Interstitial He in Ni (Fm-3m) (ferromagnetic, under 1 bar of He, if no compound forms) was studied in r2SCAN on rescaled RPBE geometries (remark: not checked against measurements; this functional tends to overestimate metals' moments), where its common logarithm of the equilibrium He-to-host atom ratio in solid solution at 100 °C equals -70.3, its common logarithm of the equilibrium He-to-host atom ratio in solid solution at 400 °C equals -41.5 and its common logarithm of the equilibrium He-to-host atom ratio in solid solution at 800 °C equals -28.1. Within r2SCAN meta-GGA, He at a vacancy trap site in Ir (Fm-3m, cubic) (1 bar He, equilibrium vacancies, compound phases excluded) (remark: not checked against measurements) is found to have a common logarithm of the equilibrium He-to-host atom ratio in solid solution at 100 °C of -50.1, a common logarithm of the equilibrium He-to-host atom ratio in solid solution at 400 °C of -30.6 and a common logarithm of the equilibrium He-to-host atom ratio in solid solution at 800 °C of -21.5.